First-principles data

Formula & Case & Functional & Remark & Result \\
\hline
rearranged form of bare monoclinic HfO2(001), then modified (added HCl: 0.9 per nm²) & recoil ejection of HfCl from the surface, HfCl with its shared ligands kicked outward normal to the surface, its Hf bonded to 5 surface O atoms and its Cl atoms making 1 bonds to surface Hf, Hf 1.97 Å under the uppermost atom, 1.06 nm², 0 K & HSE06 on r2SCAN geometries & not checked against measurements & frozen-atom removal energy (to take neutral HfCl far away with every atom frozen) 20.69 eV \\
(100) silicon substrate, originally bare with buckled dimers in a p(2×2) pattern, that has taken up 3.4 × 10¹⁴ Br atoms cm⁻² & recoil ejection of SiBr from the surface, SiBr with 3 Si-Si bonds to the surface given a translational kick straight out along the normal, its Si starting 2.08 Å under the highest atom, in a 1.18 nm² cell at 0 K & HSE06 on r2SCAN geometries & the same calculation in r2SCAN missed its lab check on differences between elements' cohesive energies & frozen-atom removal energy (to take neutral SiBr far away with every atom frozen) 6.20 eV \\